First-principles data

unsupported AlN(100) film (NaCl structure, Fm-3m, 8 cation layers), 2×2 supercell, 2 HF adsorbed on each surface per 32 Å² cell
functional: r2SCAN+rVV10
remark: not checked against measurements; it may have no barrier to the lower form; only metastable
average cation–F bond length for surface F coordinated to 1 cation: 1.70 angstrom
mean Bader charge on surface fluorine atoms coordinated to 1 cation: -0.85 e
mean surface M–(μ_5-N) bond distance: 1.96 angstrom
average q_Bader of surface N bound to 5 cations: -2.42 e
⟨dM–NH⟩ for surface μ_5-NH: 2.10 angstrom
mean QTAIM charge of surface NH with 5 nearest-neighbour cations: -1.66 e